DFT results

ordered Sc0.75In0.25N [#47], under biaxial strain of +2.4% in the (010) plane, other dimensions fixed by PBEsol => frequency of the lowest Γ-point optical mode (negative values denote imaginary frequencies) 103.9 1/cm
ordered Mg0.5Cd0.5S [#123] by HSEsol => frequency of the lowest Γ-point optical mode (negative values denote imaginary frequencies) 82.52 1/cm
Fr5CuO2Te [P4/mmm], -3% biaxial strain in the (110) plane by r²SCAN => frequency of the lowest Γ-point optical mode (negative values denote imaginary frequencies) 25.56 1/cm
SrZrO3 [#161] by rigid-ion Morse (force field) => frequency of the lowest Γ-point optical mode (negative values denote imaginary frequencies) 11.31 1/cm
ordered WSi0.5Ge0.5 [#47] by PBEsol => frequency of the lowest Γ-point optical mode (negative values denote imaginary frequencies) -122.5 1/cm
K2ZnGeCl6 [#146], (10-10) plane strained biaxially by +1.5% by r²SCAN => frequency of the lowest Γ-point optical mode (negative values denote imaginary frequencies) 30.78 1/cm
ZrRuPdGa [#119] by PET-OMat-S (machine-learned potential) => frequency of the lowest Γ-point optical mode (negative values denote imaginary frequencies) 127.5 1/cm
CdSiN2 [#122], under biaxial strain of +2.4% in the (001) plane, other dimensions fixed by PET-MAD-S 1.6+D3(BJ) (machine-learned potential) => frequency of the lowest Γ-point optical mode (negative values denote imaginary frequencies) 120.1 1/cm
In3GaSb2As6 [P3m1], on the lattice of In3GaAl2As6 by PBEsol => frequency of the lowest Γ-point optical mode (negative values denote imaginary frequencies) -47.95 1/cm
inverse spinel Mg2SnO4 [#74] by r²SCAN => frequency of the lowest Γ-point optical mode (negative values denote imaginary frequencies) 122.8 1/cm, average ε_∞ 3.242, polarization-averaged long-wavelength refractive index 1.800
Na2CsNbO4 [I-42m] by PBEsol => frequency of the lowest Γ-point optical mode (negative values denote imaginary frequencies) 92.44 1/cm, average ε_∞ 3.013, polarization-averaged long-wavelength refractive index 1.736, optical anisotropy Δn (n_e − n_o) 0.015
NaLiNb2S4 [P-3m1] by PBEsol => frequency of the lowest Γ-point optical mode (negative values denote imaginary frequencies) 57.42 1/cm, average ε_∞ 11.48, polarization-averaged long-wavelength refractive index 3.388
Sr2CoO3 [#71] by rigid-ion Morse (force field) (remark: doubtful: it relaxed to a cell whose proportions differ from the given one's by over 8%) => frequency of the lowest Γ-point optical mode (negative values denote imaginary frequencies) 59.05 1/cm
La2AuCu [#225] by MACE-MPA-0 (machine-learned potential) => frequency of the lowest Γ-point optical mode (negative values denote imaginary frequencies) 39.94 1/cm
Ta3WCo2 [#42], (001) plane strained biaxially by +0.75% by MACE-MPA-0 (machine-learned potential) => frequency of the lowest Γ-point optical mode (negative values denote imaginary frequencies) 80.86 1/cm
chalcopyrite ZnGeP2 [I-42d], +1.12% shear strain between [100] and [001] by r²SCAN => frequency of the lowest Γ-point optical mode (negative values denote imaginary frequencies) 101.5 1/cm, average ε_∞ 10.56, polarization-averaged long-wavelength refractive index 3.249 [experiment: unstrained ZnGeP2 (I-42d): refractive index = 3.14 (at 2300 nm); unstrained ZnGeP2 (chalcopyrite, I-42d): electronic permittivity = 10.07]
Co2HfSi2 [#139], (100) plane strained biaxially by +1.5% by r²SCAN => frequency of the lowest Γ-point optical mode (negative values denote imaginary frequencies) 136.8 1/cm
MgLa2SiO6 [I4/m], +2.4% biaxial strain in the (001) plane by PBEsol => frequency of the lowest Γ-point optical mode (negative values denote imaginary frequencies) -88.05 1/cm, average ε_∞ 4.744, polarization-averaged long-wavelength refractive index 2.178, optical anisotropy Δn (n_e − n_o) 0.027
1T-SnSe2 [P-3m1], +3.38% shear strain between [11-20] and [0001] by optB88-vdW => frequency of the lowest Γ-point optical mode (negative values denote imaginary frequencies) 115.9 1/cm
SrGaN [#129], uniaxial strain ∥ [100]: -3%, transverse dimensions constant by r²SCAN => frequency of the lowest Γ-point optical mode (negative values denote imaginary frequencies) 60.58 1/cm
MoNi3Al2 [P4/mmm] by PET-OMat-S (machine-learned potential) => frequency of the lowest Γ-point optical mode (negative values denote imaginary frequencies) 124.3 1/cm
PdGeS4 [#12] by r2SCAN+D3(BJ) => frequency of the lowest Γ-point optical mode (negative values denote imaginary frequencies) 134.0 1/cm
Cd2MnS3 [#186], (11-20) plane strained biaxially by +2% by HSE06 (remark: not the ground state) => frequency of the lowest Γ-point optical mode (negative values denote imaginary frequencies) 27.56 1/cm
CsRbK2CuAs2 [R3m] by r²SCAN => frequency of the lowest Γ-point optical mode (negative values denote imaginary frequencies) 32.61 1/cm
HfZr2Al [P4/mmm] by SevenNet-l3i5 (machine-learned potential) => frequency of the lowest Γ-point optical mode (negative values denote imaginary frequencies) 101.7 1/cm
Cd3Be3S2Se4 [#156] by r²SCAN => frequency of the lowest Γ-point optical mode (negative values denote imaginary frequencies) 25.90 1/cm
MgTi2O4 [Fd-3m] by PBEsol => frequency of the lowest Γ-point optical mode (negative values denote imaginary frequencies) 168.8 1/cm
TlSiS3 [#162], (0001) plane strained biaxially by +0.5% by rVV10 => frequency of the lowest Γ-point optical mode (negative values denote imaginary frequencies) 22.96 1/cm
SrZrO2S [#99] by PET-OMAD-S (machine-learned potential) => frequency of the lowest Γ-point optical mode (negative values denote imaginary frequencies) 141.1 1/cm, Tr(κ_L)/3 at room temperature 11.90 W/mK, lattice thermal conductivity perpendicular to the c axis at room temperature 14.10 W/mK, c-axis lattice thermal conductivity at room temperature 7.494 W/mK, direction-averaged lattice contribution to the thermal conductivity at room temperature with every element isotopically pure 12.01 W/mK
Sc2Sn [#194] by PBEsol => frequency of the lowest Γ-point optical mode (negative values denote imaginary frequencies) 77.77 1/cm
Na2InGaH4 [#38], +2.4% [001] uniaxial strain by PBEsol => frequency of the lowest Γ-point optical mode (negative values denote imaginary frequencies) -30.56 1/cm
WPdPt [#63] by r²SCAN => frequency of the lowest Γ-point optical mode (negative values denote imaginary frequencies) 81.76 1/cm